ordered Mg$_{0.6}$Zn$_{0.4}$S$_{0.6}$Se$_{0.4}$ (R3m), at 3 GPa / CHGNet 0.3.0 (machine-learned potential) / V/N: 22.2 Å^3/atom
Ga$_{4}$PtZn$_{3}$ (P4/mmm) / r2SCAN+SOC / V/N: 15.7 Å^3/atom
BaMgS$_{2}$ (Pmmn) / vdW-DF3-opt1 / V/N: 24.9 Å^3/atom
Cu$_{2}$HgIr (P4/mmm) / DFT (r2SCAN) / V/N: 14.3 Å^3/atom